PdZrAs2 [P4/nmm], (100) slab, film thickness 7.7 Å | r²SCAN+D3(BJ) | work function 4.64 eV
Ba2SrCaS4 [P2/m], phosphorus atom occupying a sulfur lattice site (P_S) (next to 3 Ba, 1 Ca and 2 Sr), 1 of 16 replaced | RS-DDH (remark: doubtful: the run may have ended in a false, metastable or unconverged electronic or spin state) | computed largest energy gap near the Fermi level 1.958 eV | computed energy gap between occupied and unoccupied states 0.000 eV
TaV2SnS8 [P2/m], In substituting for V (site 2 of 2), 1 in 4 | DFT (LDA) | near-Fermi-level density of states (DOS, window half-width ≈ 0.4 eV) 0.465 states/eV per atom | spin polarisation in the vicinity of the Fermi level 53.15 % | total magnetization of the cell 3.34 μB | largest local spin magnetic moment μ_spin 1.382 μB
YPd5Si [P4/mmm], neutral Si vacancy, 28-atom cell, from the pure elements | PET-MAD-S 1.6 (machine-learned potential) | defect formation enthalpy ΔH_f 3.28 eV
Mg4YCu [Cmmm], aluminum atom occupying a magnesium lattice site (Al_Mg) (site 6 of 6), 1 of 32 replaced | DFT-PBEsol | near-Fermi-level density of states (DOS, window half-width ≈ 0.4 eV) 0.531 states/eV per atom
NiAgBi2 [P-3m1], (11-20) slab, film thickness 12.9 Å | DFT-HSE06 (remark: doubtful) | near-Fermi-level density of states (DOS, window half-width ≈ 0.2 eV) 0.336 states/eV per atom
Nb5Au [Cmmm], (100) slab, film thickness 4.6 Å | vdW-DF3-opt1 | work function 4.49 eV
Hf3Si2 [P4/mbm], (100) slab, film thickness 17.4 Å | DFT-PBEsol | work function 3.90 eV
Cs3Au2Br [P4/mmm] | DFT (LDA) (remark: doubtful) | electron band mass 0.33 m₀
MgCd2ZnTe4 [P-42m] | PET-OMAD-S (machine-learned potential) | average volume per atom 32.4 Å³/atom
IrZn2Ge [P63/mmc], (0001) surface, 12.3 Å film | WC | computed band gap 0.00 eV
Si3Ge2Sn [I-4m2], neutral tin monovacancy (V_Sn), 30-atom host supercell, chemical potentials taken from the elemental phases | DFT (LDA) (remark: doubtful: it includes the strain energy of another functional's geometry) | defect formation enthalpy ΔH_f 1.77 eV